Relaxed structures from a DFT study of Zn on Ga's site at the As core of the perfect 60° dislocation in GaAs (F-43m)

They can include metastable forms and reference structures, such as a clean host or a free molecule. Learned potentials proposed many of the starting structures, and made any amorphous part.

The defect in the dipole's cell (As288Ga287Zn, charge +1), relaxed in r2SCAN:
576
Lattice="18.9511 -19.7375 -0.8986 22.6495 19.7375 0.508 0 0 16.0337" pbc="T T T"
As 24.823 -0.433 -0.226
As 23.015 -3.708 0.009
Ga 18.334 -2.873 -0.011
Ga 25.324 -2.87 0.013
Ga 23.187 -6.173 0.138
As 16.092 -3.748 0.081
As 20.637 -16.861 0.21
Ga 23.019 -16.028 0.205
As 23.194 -13.56 0.236
As 25.612 -10.277 0.23
Ga 20.935 -9.454 0.221
As 20.877 -6.991 0.159
As 27.959 -6.918 0.205
Ga 16.271 -6.188 0.219
As 30.337 -3.435 0.189
Ga 16.119 -16.038 0.267
As 16.278 -13.583 0.328
Ga 25.566 -12.773 0.251
Ga 18.583 -12.743 0.265
As 18.628 -10.285 0.266
Ga 27.96 -9.44 0.27
Ga 30.301 -5.994 0.272
Ga 14.074 -9.48 0.384
As 14.014 -7.058 0.385
Ga 11.645 -3.005 0.4
As 11.137 -0.638 0.372
As 11.788 -10.289 0.514
Ga 32.874 -2.741 0.495
Ga 9.477 -6.364 0.62
As 7.163 -7.048 0.726
As 9.472 -3.984 0.748
As 40.422 -0.437 0.665
As 33.5 -0.32 0.741
Ga 35.909 0.442 0.695
As 36.458 2.866 0.84
Ga 5.168 -2.852 0.878
Ga 1.192 0.441 1.047
Ga 32.14 3.969 1.01
Ga 34.447 7.044 0.963
As 5.696 -0.441 1.071
Ga 8.106 0.367 1.065
As 8.813 2.736 1.133
As 32.133 6.357 1.065
As 29.904 3.11 1.151
Ga 27.563 7.076 1.245
Ga 29.816 10.282 1.166
Zn 11.339 3.445 1.278
As 11.311 5.985 1.254
Ga 13.612 6.921 1.326
As 13.659 9.447 1.275
As 27.523 9.496 1.26
Ga 15.997 10.271 1.349
Ga 25.33 13.589 1.341
Ga 25.449 3.741 1.419
As 18.4 6.149 1.41
As 25.313 6.187 1.357
Ga 20.704 6.978 1.406
As 20.666 9.441 1.377
Ga 22.97 10.279 1.352
As 23.027 12.737 1.381
As 16.065 12.761 1.355
Ga 18.422 13.556 1.397
As 25.503 16.041 1.423
As 14.431 -0.529 1.55
As 16.243 2.838 1.466
As 23.212 2.859 1.511
Ga 18.544 3.681 1.496
As 18.621 16.022 1.459
Ga 20.993 16.863 1.466
Ga 16.665 0.395 1.667
Ga 23.622 0.419 1.735
As 21.363 -0.439 1.752
As 28.274 -0.359 1.775
As 19.515 -3.713 2.017
Ga 21.796 -2.88 1.982
As 26.604 -3.656 2.062
Ga 14.926 -2.906 2.063
Ga 28.951 -2.773 2.121
Ga 30.269 0.901 2.07
Ga 19.532 -16.024 2.221
Ga 22.046 -12.737 2.239
As 22.098 -10.269 2.228
Ga 24.432 -9.457 2.222
As 17.422 -7.01 2.224
As 24.392 -6.978 2.159
Ga 19.704 -6.169 2.154
Ga 26.72 -6.137 2.185
As 17.195 -16.885 2.26
As 19.712 -13.565 2.264
Ga 15.184 -12.73 2.345
As 29.116 -10.311 2.298
Ga 17.489 -9.459 2.274
As 31.477 -6.886 2.308
As 15.203 -10.295 2.374
Ga 12.874 -6.259 2.404
As 12.743 -3.849 2.387
Ga 10.642 -9.519 2.54
Ga 33.852 -6.124 2.454
As 34.014 -3.638 2.507
As 10.616 -7.122 2.598
Ga 36.448 -2.864 2.569
As 36.967 -0.432 2.689
Ga 39.347 0.418 2.677
Ga 6.076 -6.203 2.753
Ga 8.464 -3.08 2.791
Ga 32.57 0.728 2.789
As 6.162 -3.774 2.858
Ga 35.462 3.789 2.862
As 35.542 6.211 2.947
As 2.265 -0.415 3.047
As 33.171 3.084 2.984
As 9.047 -0.716 3.08
Ga 4.642 0.441 3.074
As 5.189 2.864 3.111
Ga 7.646 3.606 3.108
Ga 30.998 7.116 3.092
As 30.966 9.517 3.149
Ga 28.764 3.904 3.172
As 7.768 6.105 3.159
As 28.718 6.312 3.232
Ga 10.155 6.895 3.208
As 12.68 2.707 3.295
As 14.871 6.115 3.348
As 24.112 9.455 3.349
Ga 12.486 10.318 3.256
Ga 26.393 10.306 3.28
As 26.427 12.742 3.329
Ga 13.161 0.283 3.448
As 26.6 2.913 3.429
Ga 14.97 3.621 3.439
As 21.88 6.158 3.415
Ga 17.191 6.959 3.398
Ga 24.159 7.005 3.365
As 17.177 9.44 3.361
Ga 19.503 10.26 3.381
As 19.571 12.728 3.399
Ga 21.898 13.563 3.394
Ga 24.431 16.891 3.441
As 19.765 2.857 3.525
Ga 22.04 3.701 3.499
As 22.097 16.023 3.462
As 17.895 -0.441 3.718
Ga 20.159 0.411 3.715
Ga 27.046 0.495 3.727
As 24.823 -0.433 3.782
As 23.015 -3.708 4.017
Ga 18.333 -2.873 3.998
Ga 25.324 -2.87 4.022
Ga 23.187 -6.173 4.146
As 16.09 -3.747 4.085
As 20.636 -16.861 4.221
Ga 23.017 -16.026 4.215
As 23.193 -13.559 4.245
As 25.611 -10.277 4.238
Ga 20.934 -9.454 4.228
As 20.877 -6.991 4.167
As 27.959 -6.917 4.216
Ga 16.27 -6.188 4.226
As 30.337 -3.436 4.198
Ga 16.119 -16.037 4.276
As 16.278 -13.582 4.337
Ga 25.564 -12.773 4.251
Ga 18.583 -12.742 4.273
As 18.628 -10.285 4.274
Ga 27.957 -9.437 4.279
Ga 30.302 -5.994 4.281
Ga 14.073 -9.479 4.392
As 14.013 -7.057 4.393
Ga 11.643 -3.006 4.409
As 11.139 -0.637 4.377
As 11.788 -10.288 4.522
Ga 32.874 -2.742 4.503
Ga 9.477 -6.363 4.628
As 7.163 -7.048 4.735
As 40.422 -0.437 4.674
As 33.5 -0.32 4.75
Ga 35.909 0.442 4.704
As 9.47 -3.983 4.755
As 36.457 2.866 4.849
Ga 5.174 -2.849 4.885
Ga 32.14 3.969 5.018
Ga 34.447 7.044 4.971
As 5.713 -0.437 5.077
Ga 8.143 0.346 5.066
Ga 1.192 0.441 5.056
As 8.829 2.751 5.132
As 32.132 6.357 5.074
As 29.904 3.11 5.159
Ga 29.816 10.283 5.174
Ga 11.394 3.438 5.257
As 11.315 5.997 5.25
Ga 13.648 6.915 5.328
Ga 27.563 7.076 5.253
As 13.656 9.441 5.282
As 27.523 9.496 5.269
Ga 25.332 13.591 5.349
Ga 25.449 3.742 5.427
As 18.402 6.15 5.416
As 25.314 6.187 5.366
Ga 20.707 6.98 5.414
As 20.668 9.443 5.385
Ga 15.997 10.266 5.356
Ga 22.971 10.28 5.361
As 23.028 12.738 5.389
As 16.063 12.757 5.363
Ga 18.421 13.554 5.405
As 25.507 16.043 5.43
As 16.262 2.836 5.478
As 23.212 2.859 5.519
Ga 18.559 3.684 5.509
As 18.62 16.02 5.468
Ga 20.993 16.862 5.475
As 14.449 -0.538 5.562
Ga 16.68 0.392 5.68
Ga 23.623 0.42 5.743
As 21.364 -0.439 5.759
As 28.273 -0.359 5.783
As 19.515 -3.714 6.024
Ga 21.796 -2.881 5.99
As 26.604 -3.656 6.071
Ga 14.931 -2.917 6.074
Ga 28.951 -2.773 6.13
Ga 30.268 0.901 6.077
Ga 19.531 -16.024 6.231
Ga 22.046 -12.736 6.248
As 22.097 -10.269 6.236
Ga 24.431 -9.457 6.231
As 17.422 -7.011 6.231
As 24.392 -6.978 6.167
Ga 19.703 -6.17 6.162
Ga 26.72 -6.138 6.195
As 17.195 -16.885 6.27
As 19.712 -13.565 6.272
As 29.12 -10.322 6.301
Ga 17.488 -9.459 6.282
As 31.476 -6.89 6.316
Ga 15.184 -12.73 6.354
As 15.203 -10.294 6.383
Ga 12.873 -6.26 6.413
As 12.744 -3.849 6.396
Ga 10.642 -9.519 6.548
Ga 33.852 -6.127 6.462
As 34.013 -3.64 6.515
As 10.615 -7.121 6.606
Ga 36.448 -2.865 6.578
As 36.966 -0.433 6.697
Ga 39.346 0.418 6.686
Ga 6.076 -6.203 6.762
Ga 8.464 -3.085 6.799
Ga 32.57 0.728 6.797
As 6.162 -3.773 6.867
Ga 35.461 3.789 6.871
As 33.171 3.084 6.993
As 35.541 6.211 6.955
As 9.049 -0.72 7.098
As 2.271 -0.414 7.054
Ga 4.651 0.439 7.079
As 5.205 2.865 7.113
Ga 7.663 3.617 7.134
Ga 30.998 7.117 7.1
Ga 28.765 3.905 7.18
As 7.764 6.11 7.168
As 28.718 6.312 7.241
Ga 10.148 6.881 7.236
As 30.966 9.517 7.157
As 12.672 2.709 7.328
Ga 12.488 10.313 7.265
Ga 26.394 10.307 7.288
As 26.427 12.743 7.338
Ga 13.153 0.248 7.443
As 26.601 2.913 7.437
Ga 14.992 3.633 7.436
As 14.877 6.12 7.363
As 21.881 6.159 7.424
Ga 17.202 6.961 7.407
Ga 24.16 7.006 7.373
As 17.178 9.441 7.37
As 24.112 9.456 7.358
Ga 19.505 10.261 7.389
As 19.571 12.728 7.407
Ga 21.899 13.564 7.402
Ga 24.434 16.891 7.448
As 19.772 2.856 7.537
Ga 22.045 3.702 7.509
As 22.099 16.023 7.47
As 17.901 -0.443 7.73
Ga 20.164 0.41 7.725
Ga 27.046 0.496 7.736
As 24.824 -0.432 7.79
As 23.015 -3.708 8.025
Ga 18.336 -2.876 8.007
Ga 25.324 -2.87 8.03
As 16.095 -3.751 8.097
As 20.643 -16.861 8.227
Ga 23.028 -16.027 8.222
As 25.611 -10.278 8.247
Ga 20.934 -9.454 8.237
As 20.877 -6.991 8.175
As 27.96 -6.924 8.222
Ga 16.271 -6.192 8.235
Ga 23.187 -6.174 8.155
As 30.336 -3.438 8.206
Ga 16.117 -16.037 8.284
As 16.278 -13.583 8.345
As 23.194 -13.56 8.253
Ga 25.563 -12.771 8.268
Ga 18.583 -12.742 8.281
As 18.627 -10.285 8.282
Ga 27.96 -9.446 8.288
Ga 30.301 -5.997 8.289
Ga 14.073 -9.48 8.4
As 14.013 -7.057 8.401
Ga 11.645 -3.012 8.421
As 11.137 -0.64 8.396
As 11.787 -10.288 8.53
Ga 32.873 -2.743 8.512
Ga 9.477 -6.364 8.637
As 7.163 -7.048 8.743
As 40.424 -0.437 8.681
Ga 35.907 0.442 8.712
As 9.47 -3.983 8.765
As 33.499 -0.32 8.758
Ga 5.174 -2.85 8.895
As 36.456 2.866 8.857
Ga 32.14 3.969 9.027
Ga 34.446 7.044 8.979
As 5.709 -0.436 9.088
Ga 8.137 0.339 9.083
Ga 1.196 0.441 9.063
As 32.132 6.357 9.082
As 8.823 2.748 9.155
As 29.903 3.11 9.167
Ga 29.816 10.283 9.183
Ga 11.365 3.45 9.29
As 11.315 6 9.271
Ga 13.652 6.916 9.346
Ga 27.563 7.076 9.262
As 13.656 9.44 9.293
As 27.523 9.496 9.277
Ga 25.451 3.742 9.436
As 18.404 6.15 9.427
As 25.314 6.187 9.374
Ga 20.709 6.979 9.423
As 20.668 9.443 9.394
Ga 15.999 10.266 9.366
Ga 22.971 10.28 9.369
As 23.028 12.738 9.398
As 16.063 12.757 9.371
Ga 18.421 13.554 9.413
Ga 25.332 13.591 9.358
As 25.507 16.043 9.439
As 16.257 2.835 9.485
As 23.216 2.859 9.528
Ga 18.558 3.684 9.514
As 18.621 16.02 9.476
Ga 20.994 16.862 9.482
As 14.447 -0.538 9.567
Ga 16.68 0.389 9.687
As 21.366 -0.44 9.769
As 28.274 -0.359 9.791
Ga 23.625 0.42 9.753
As 19.518 -3.715 10.034
Ga 21.798 -2.882 9.999
As 26.604 -3.657 10.078
Ga 14.931 -2.92 10.082
Ga 28.95 -2.773 10.138
Ga 30.268 0.901 10.086
Ga 19.531 -16.024 10.235
As 22.097 -10.269 10.244
Ga 24.431 -9.457 10.241
As 17.424 -7.013 10.24
As 24.392 -6.979 10.175
Ga 19.704 -6.171 10.171
Ga 26.72 -6.138 10.201
As 17.195 -16.885 10.275
As 19.712 -13.565 10.28
Ga 22.046 -12.736 10.257
As 29.12 -10.323 10.313
Ga 17.489 -9.461 10.291
As 31.476 -6.89 10.324
Ga 15.184 -12.73 10.362
As 15.203 -10.295 10.391
Ga 12.874 -6.262 10.422
As 12.745 -3.851 10.408
Ga 33.852 -6.127 10.471
As 34.013 -3.64 10.523
Ga 10.642 -9.519 10.557
As 10.615 -7.122 10.615
Ga 36.448 -2.866 10.586
As 36.966 -0.433 10.705
Ga 39.347 0.418 10.693
Ga 6.075 -6.204 10.771
Ga 8.463 -3.085 10.81
Ga 32.569 0.728 10.806
As 6.161 -3.774 10.877
Ga 35.461 3.789 10.879
As 33.17 3.084 11.001
As 35.541 6.211 10.963
As 9.044 -0.721 11.114
As 2.27 -0.414 11.063
Ga 4.649 0.44 11.092
As 5.204 2.865 11.125
Ga 30.998 7.117 11.109
Ga 7.662 3.617 11.164
Ga 28.765 3.905 11.189
As 7.764 6.11 11.182
As 28.719 6.312 11.249
As 30.966 9.517 11.166
As 12.67 2.708 11.331
Ga 10.148 6.881 11.263
Ga 12.488 10.313 11.278
Ga 26.393 10.306 11.297
As 26.427 12.742 11.347
As 26.601 2.913 11.447
Ga 14.99 3.632 11.446
As 14.876 6.12 11.377
As 21.881 6.158 11.433
Ga 17.202 6.961 11.418
Ga 24.16 7.006 11.382
As 17.178 9.441 11.38
As 24.112 9.456 11.366
Ga 19.504 10.26 11.398
As 19.571 12.728 11.416
Ga 21.899 13.564 11.411
Ga 13.154 0.246 11.453
As 19.771 2.856 11.542
Ga 22.045 3.701 11.515
As 22.099 16.023 11.478
Ga 24.433 16.891 11.457
As 17.9 -0.444 11.738
Ga 20.163 0.41 11.732
Ga 27.046 0.495 11.745
As 24.824 -0.433 11.799
As 23.015 -3.708 12.034
Ga 18.337 -2.876 12.015
Ga 25.324 -2.871 12.038
As 16.096 -3.753 12.104
As 20.636 -16.861 12.233
Ga 23.017 -16.026 12.229
Ga 20.934 -9.454 12.246
As 20.877 -6.991 12.184
As 27.959 -6.918 12.229
Ga 16.273 -6.193 12.243
Ga 23.187 -6.174 12.163
As 30.337 -3.436 12.214
Ga 16.119 -16.038 12.291
As 23.193 -13.559 12.261
Ga 25.565 -12.772 12.285
Ga 18.583 -12.743 12.29
As 18.628 -10.285 12.292
As 25.611 -10.277 12.255
Ga 27.958 -9.439 12.297
Ga 30.301 -5.994 12.297
As 16.278 -13.583 12.353
Ga 14.074 -9.481 12.409
As 14.015 -7.059 12.41
Ga 11.645 -3.012 12.432
As 11.138 -0.64 12.406
As 11.788 -10.289 12.539
Ga 32.874 -2.742 12.52
Ga 9.477 -6.364 12.645
As 40.422 -0.437 12.689
Ga 35.909 0.442 12.72
As 7.163 -7.048 12.752
As 9.47 -3.984 12.775
As 33.5 -0.32 12.766
Ga 5.173 -2.849 12.905
As 36.457 2.866 12.865
Ga 32.14 3.969 13.036
Ga 34.446 7.043 12.988
As 5.71 -0.437 13.098
Ga 8.138 0.346 13.101
Ga 1.192 0.441 13.071
As 32.132 6.357 13.091
As 8.827 2.75 13.177
As 29.904 3.11 13.176
Ga 29.816 10.282 13.191
Ga 11.395 3.435 13.326
As 11.314 5.995 13.29
Ga 27.563 7.076 13.27
As 13.656 9.441 13.303
As 27.523 9.496 13.286
Ga 25.449 3.741 13.445
As 18.402 6.15 13.438
As 25.314 6.187 13.383
Ga 13.646 6.915 13.362
Ga 20.706 6.979 13.432
As 20.668 9.442 13.403
Ga 15.997 10.266 13.376
Ga 22.971 10.28 13.378
As 23.028 12.738 13.406
As 16.063 12.757 13.38
Ga 18.421 13.554 13.422
Ga 25.332 13.591 13.366
As 25.506 16.042 13.448
As 16.259 2.837 13.492
As 23.213 2.859 13.536
Ga 18.557 3.683 13.519
As 18.62 16.02 13.484
Ga 20.993 16.862 13.491
As 14.446 -0.543 13.575
Ga 16.675 0.391 13.693
As 21.364 -0.44 13.778
As 28.274 -0.359 13.8
Ga 23.623 0.419 13.761
As 19.516 -3.714 14.043
Ga 21.797 -2.881 14.007
As 26.604 -3.656 14.087
Ga 14.932 -2.92 14.087
Ga 28.951 -2.773 14.147
Ga 30.269 0.901 14.095
Ga 19.531 -16.024 14.245
Ga 24.432 -9.457 14.25
As 17.423 -7.011 14.25
As 24.392 -6.978 14.184
Ga 19.704 -6.17 14.179
Ga 26.72 -6.138 14.21
As 17.195 -16.885 14.285
As 19.712 -13.565 14.288
Ga 22.046 -12.737 14.266
As 22.098 -10.269 14.253
As 29.117 -10.314 14.316
Ga 17.489 -9.46 14.3
As 31.477 -6.886 14.332
Ga 15.184 -12.73 14.37
As 15.203 -10.295 14.4
Ga 12.875 -6.264 14.43
As 12.747 -3.854 14.415
Ga 33.852 -6.124 14.479
As 34.014 -3.638 14.531
Ga 10.642 -9.52 14.565
As 10.616 -7.122 14.623
Ga 36.448 -2.865 14.594
As 36.966 -0.432 14.713
Ga 39.347 0.418 14.702
Ga 6.075 -6.205 14.779
Ga 8.46 -3.084 14.819
Ga 32.57 0.728 14.814
As 6.159 -3.776 14.885
Ga 35.462 3.789 14.887
As 33.171 3.084 15.009
As 35.542 6.211 14.972
As 9.034 -0.722 15.13
As 2.264 -0.415 15.07
Ga 4.641 0.441 15.098
As 5.189 2.865 15.126
Ga 30.998 7.116 15.117
Ga 7.643 3.606 15.186
Ga 28.764 3.904 15.197
As 7.769 6.105 15.19
As 30.966 9.517 15.174
As 28.718 6.312 15.258
Ga 10.158 6.892 15.291
Ga 12.486 10.318 15.286
Ga 26.393 10.306 15.305
Ga 13.143 0.279 15.44
As 12.662 2.712 15.371
Ga 14.96 3.621 15.439
As 14.869 6.116 15.389
As 21.88 6.158 15.442
Ga 17.191 6.959 15.427
Ga 24.159 7.005 15.39
As 17.176 9.44 15.389
As 24.111 9.455 15.375
Ga 19.503 10.26 15.406
As 19.571 12.728 15.424
As 26.426 12.741 15.355
Ga 21.898 13.563 15.419
As 26.6 2.913 15.455
Ga 22.04 3.7 15.525
As 22.097 16.022 15.486
Ga 24.431 16.891 15.465
As 19.765 2.857 15.553
As 17.895 -0.441 15.747
Ga 20.159 0.411 15.741
Ga 27.046 0.495 15.753
